Simulation summary

compound & symmetry & system & functional & lattice strain perpendicular to the (11-20) planes [%] \\
\hline
Zn3SSeTe & P3m1 & +3% biaxial strain in the (11-20) plane & GGA-PBE & -2.065 \\